DFT results

According to r2SCAN on r2SCAN+rVV10 geometries, intact adsorbed GaMe3 on bare Ru(0001) surface (coverage 0.99 per nm²) (remark: at best metastable, as a reacted form is lower) has a work function after adsorption of 4.19 eV.